Calculated properties

Ba<sub>2</sub>NbO<sub>2</sub>F<sub>5</sub> in #9 / r2SCAN / average volume per atom: 16.0 A^3/atom